formula; symmetry; functional; mean Bader charge (Ta) [e]; mean Bader charge (Ni) [e]; mean Bader charge (Ga) [e]
Ta₂Ni₂Ga; Cmmm; r2SCAN; 0.92; -0.74; -0.37